| Formula | Case | Theory | Remark | Result |
|---|---|---|---|---|
| stepped H-covered Si(001)-(2×1) with SB steps of the rebonded type | reaction SiHCl3(g) + H* → SiHCl2* + HCl(g) (exchange with a surface group; the two bonds swap partners) at a surface Si atom that is rebonded to a step, 4.73 nm² cell | r²SCAN+rVV10 | not checked against measurements | energy barrier measured from the adsorbed state 1.89 eV; ΔE‡ measured from the infinitely separated reactants 1.56 eV; reverse barrier from the adsorbed products 1.22 eV; energetic span δE, max(Ej − Ei) with state j after state i, desorption included 1.89 eV |
| amorphous Y2O3 on amorphous SiO2 | Y atom (bonded to 8 O at 2.11 to 2.94 Å; 0.5 Å into the amorphous Y2O3 from the interface) in a stack | r²SCAN ΔSCF on HSE06 geometries | atoms' shifts narrowly missed their lab check; one small model of the interface | Y 3d BE shift (reference: mean peak position inside the amorphous Y2O3 film) 0.71 eV |
| rutile-phase TiO2 containing 2 B in place of Ti and 1 vacant O site per 8 formula units | lowest arrangement found, stress-free, space group P1, the ideal rutile cell's axes a ≤ b | DFT-PBEsol | not checked against measurements; the rutile cell is probably only metastable; the cell is polar, so this may be a frozen ferroelectric's response; undoped rutile TiO2 comes out much too soft; includes local shifts around the defects | P_ionic from formal oxidation states 45.2 μC cm⁻² |
| amorphous 3:1:1 indium-gallium-zinc oxide | O atom (bonded to 4 In; 2.93 Å from the defect) at interstitial H (charge -1; as a hydroxyl; nearest metals In at 2.7 Å, In at 2.8 Å, In at 2.9 Å, In at 3.0 Å and Zn at 3.1 Å) | DFT (r2SCAN) | not checked against measurements; a learned potential made the glass; metals trap two of the electrons, and in HSE06 such forms are almost never as stable as charge +1; includes a lasting rearrangement of the glass; without the cell's charged background, about 0.2 eV higher per unit of positive charge; with the core hole its sign may differ | initial-state O 1s core-level binding energy shift relative to the O average in the defect-free film 0.36 eV; ΔEB(O 1s, initial state) with respect to the same site in the defect-free cell 0.21 eV |
| neutral Co atom interacting with a neutral Lu atom in vacuum | lowest electronic state found, relative to the separate atoms | scalar-relativistic CCSD(T) | not checked against measurements | energy relative to the separated atoms at R = 0.3 Å 10473.9 eV; energy relative to the separated atoms at R = 0.35 Å 6934.7 eV; energy relative to the separated atoms at R = 0.4 Å 4669.1 eV; energy relative to the separated atoms at R = 1.6 Å 2.227 eV; energy relative to the separated atoms at R = 1.8 Å -0.682 eV; energy relative to the separated atoms at R = 2 Å -1.327 eV |
| hexagonal close-packed Ru | (Mn_Ru + Va_Ru) complex, in the lowest form on its migration path | DFT (r2SCAN) | - | local magnetic moment on the solute atom 3.3 Bohr magnetons; defect-induced magnetic moment change ΔM 2.2 Bohr magnetons |
| InGaZnO4 in a low-density amorphous state at 5.24 g/cm³ | O atom (neighbours Ga at 1.93 Å (which has 4 O), In at 2.20 Å (5 O), In at 2.26 Å (5 O), In at 2.28 Å (5 O); 2.64 Å from the defect) at an O vacancy holding one H (charge -1; as H on metal; the missing O was bonded to 2 In and 1 Ga; nearest metals Ga at 1.8 Å, In at 2.2 Å, In at 2.5 Å, Ga at 3.2 Å and In at 3.5 Å) | DFT (r2SCAN) | such values missed their lab check; a learned potential made the glass; metals trap two of the electrons, and in HSE06 such forms are almost never as stable as charge +1; includes a lasting rearrangement of the glass; the sign means little, as η is near 1 | nuclear quadrupole coupling constant C_Q of ¹⁷O 2.24 MHz; EFG asymmetry parameter η 0.99 |
| hydroxylated monoclinic HfO2(-111), with 2.3 terminal OH and 2.3 bridging OH per nm² | surface O atom (bonded to H and Hf, and to Al of the adsorbate; accepting an H bond from O; level with the adsorbate-free surface's top heavy atom) beside intact adsorbed AlMe2(OiPr), coverage 0.76 per nm² | r²SCAN+rVV10 | - | O-H bond distance 0.96 Å; O-Hf bond distance 2.15 Å; substrate–adsorbate bond distance d(O–Al) 1.88 Å; accepted H-bond length (H···acceptor, O donor) 2.02 Å |